## molybdenum dihydride (MoH$_{2}$) (Fm$\bar{3}$m)
isotropic Eliashberg theory in PBEsol results
T$_{c}$ (isotropic Migdal–Eliashberg): 9.6 K

## ScIr$_{2}$Zn (Fm$\bar{3}$m)
isotropic Eliashberg theory in PBEsol results
T$_{c}$ (isotropic Migdal–Eliashberg): 0.0 K

## Li$_{4}$Ba$_{3}$Bi$_{4}$ (Immm)
isotropic Eliashberg theory in PBEsol results
T$_{c}$ (isotropic Migdal–Eliashberg): 0.0 K

## TaRh$_{3}$H (Pm$\bar{3}$m)
isotropic Eliashberg theory in PBEsol results
T$_{c}$ (isotropic Migdal–Eliashberg): 0.0 K

## Rh3H8 (Pm-3m)
isotropic Eliashberg theory in PBEsol results
T$_{c}$ (isotropic Migdal–Eliashberg): 9.4 K

## RaPd2P2 (P4/mmm)
isotropic Eliashberg theory in PBEsol results
T$_{c}$ (isotropic Migdal–Eliashberg): 0.0 K

## rock-salt indium arsenide
isotropic Eliashberg theory in PBEsol results
T$_{c}$ (isotropic Migdal–Eliashberg): 6.2 K

## ZrSnTe (P4/nmm)
isotropic Eliashberg theory in PBEsol results
T$_{c}$ (isotropic Migdal–Eliashberg): 0.0 K

## lanthanum sesquicarbide (La$_{2}$C$_{3}$) (C2/m)
isotropic Eliashberg theory in PBEsol results
T$_{c}$ (isotropic Migdal–Eliashberg): 4.7 K
lab value: La2C3 (Pu2C3 type, I-43d): superconducting temperature 13.4 K (stoichiometric, negligible C deficiency)

## Ca$_{2}$Rh$_{3}$Ga (R$\bar{3}$m)
isotropic Eliashberg theory in PBEsol results
T$_{c}$ (isotropic Migdal–Eliashberg): 0.1 K

## SrRhAs (P213)
isotropic Eliashberg theory in PBEsol results
T$_{c}$ (isotropic Migdal–Eliashberg): 0.0 K

## AcAlSi (P-6m2)
isotropic Eliashberg theory in PBEsol results
T$_{c}$ (isotropic Migdal–Eliashberg): 0.0 K